Computed values

Crystal, System, Theory, Remark, Result
reaction Ir(MeCp)(cod)* → Ir(cod)* + (MeCp)* on Ir(211) precovered with 5.5 H per nm², "1.82 nm² cell, cod: 1,5-cyclooctadiene", harmonic transition-state theory on RPBE//rev-vdW-DF2, "any barrier to entering the layer is left out; may be too fast, as any rise to the separated fragments isn't counted", "log₁₀ of the reaction probability per gas-surface collision at 300 °C, without blocking by the layer -9.5"
Ru(CO)4* → Ru(CO)3* + CO* on Ru(0001) with 7.9 CO/nm² preadsorbed, 1.02 nm² surface supercell, harmonic transition-state theory on RPBE//rev-vdW-DF2, "only an estimate, as no saddle converged; may be too fast, as any rise to the separated fragments isn't counted", "log₁₀ of the reaction probability per gas-surface collision at 300 °C, without blocking by the layer -6.7"
reaction MoH2(EtCp)2* → MoH2(cyclo[C(CHCH3)CHCHCHCH])(EtCp)* + H* on Mo(110) precovered with 9.1 H per nm², 1.75 nm² surface supercell, harmonic transition-state theory on optB88-vdW//rev-vdW-DF2, "the same calculation in rev-vdW-DF2 missed its lab check on clean surfaces' barriers; may be too fast, as any rise to the separated fragments isn't counted", "log₁₀ of the reaction probability per gas-surface collision at 300 °C, without blocking by the layer 0.0"
elementary step RhCl(PF3)2* → RhCl(PF3)* + PF3* on Rh(211) at an B precoverage of 11.2 nm⁻², 1.78 nm² surface supercell, harmonic transition-state theory on RPBE//rev-vdW-DF2, "the surface itself rearranges; may be too fast, as any rise to the separated fragments isn't counted", log10 of the reaction probability per gas-surface collision at 300 °C 0.0